[MACE-MPA-0+D3(BJ) (machine-learned potential)] InLaCa2Se4 [P2/m]: bulk modulus = 40 GPa
[PBEsol] MnCaF6 [P312], substitutional Bi impurity at the Ca site (Bi_Ca), on 1 of 6 sublattice sites: calculated widest gap near the Fermi level = 2.115 eV, calculated gap between filled and empty levels = 0.000 eV
[r²SCAN+rVV10] MnLiF4 [P21/c], (010) surface plane, film thickness 9.3 Å: electron affinity = 5.8 eV
[r2SCAN] RhAu2Zn3 [P4/mmm], neutral Zn vacancy (14-fold site), 24-atom cell: mean outward shift of the defect site's first shell of neighbours = -0.032 Å, largest shift of a host atom = 0.055 Å
[r²SCAN+D3(BJ)-ATM+SOC] Sn8Cu7Au [P-3m1], neutral missing Sn atom (v_Sn) (site 3 of 4), 48-atom supercell: density of states within about 0.4 eV of the Fermi level = 0.326 states/eV per atom
[HSE06] BiIn3Ba, film with its surfaces parallel to the (100) planes, ≈7 Å thick, In → Pb substitution at the outermost In sites: work function = 3.3 eV
[r²SCAN+rVV10] Cu2PdPt8 [C2/m]: volume = 14 Å³ per atom
[PBEsol] VWRu6 [P-6m2], neutral V-on-Ru antisite (site 1 of 2), 24-atom cell: density of states within about 0.4 eV of the Fermi level = 1.054 states/eV per atom
[r2SCAN] In5S8 [I-4m2], substitutional Ge impurity at the In site (Ge_In) (4-fold site), on 1 of 10 sublattice sites: substitution energy = 0.7 eV
[r2SCAN] Al5Ga3N7P [P3m1], substitutional Sn impurity at the Al site (Sn_Al) (site 1 of 5), on 1 of 15 sublattice sites: substitution energy = 5.1 eV
[PBEsol] Mg2ZrAg2Ga2 [C2/m]: volume = 19 Å³ per atom
[rVV10] MoWNbSe6 [Cm], substitutional Bi impurity at the Se site (Bi_Se) (site 3 of 6), on 1 of 18 sublattice sites: density of states within about 0.4 eV of the Fermi level = 0.399 states/eV per atom
[HISS] Al5Ga2N7 [Imm2], substitutional C impurity at the N site (C_N) (site 2 of 4), 2.86% C substitution (remark: doubtful): calculated widest gap near the Fermi level = 2.519 eV
[DD-r²SCANH] HfTi2SiO8 [Imm2], neutral Si-on-Ti antisite (site 1 of 2), 48-atom cell: calculated widest gap near the Fermi level = 3.727 eV, calculated gap between filled and empty levels = 3.727 eV
[PBEsol] CdMg3Ge2 [Pn-3m]: formation energy = -0.2 eV per atom
[MACE-MPA-0 (machine-learned potential)] Cu3Sc3Se4S2 [Cm]: formation energy = -1.2 eV per atom
[HSE06] CuPtNb [P-6m2], (11-20) surface plane, film thickness 10.8 Å: work function = 4.6 eV
[HSE06] AlInSr6 [I4/mmm], (100) surface plane, film thickness 11.4 Å: calculated band gap = 0.0 eV
[r²SCAN+rVV10] AgYCa2Se4 [P2/m], substitutional As impurity at the Se site (As_Se) (next to 2 Ag, 3 Ca and 1 Y), on 1 of 16 sublattice sites: net spin moment of the cell = 1 μB, largest spin moment on one atom = 0.272 μB
[PBEsol] ReWSe3S, freestanding sheet (remark: doubtful): work function = 4.1 eV
[r2SCAN] CoSmGe [Pnma] (remark: doubtful): calculated band gap = 0.0 eV
[r²SCAN+D3(BJ)-ATM] LuY2La3O9 [P3m1], neutral missing Y atom (v_Y) (site 2 of 2), 45-atom supercell: net spin moment of the cell = 3 μB, largest spin moment on one atom = 0.281 μB
[vdW-DF-C09] Pd9CrTa2 [P4/mmm], neutral missing Pd atom (v_Pd) (site 2 of 4), 24-atom cell, chemical potentials of the pure elements (remark: doubtful: it includes the strain energy of another functional's geometry): formation energy = 2.7 eV
[r2SCAN] Zn2Sr [P63/mmc]: density of states within about 0.4 eV of the Fermi level = 0.477 states/eV per atom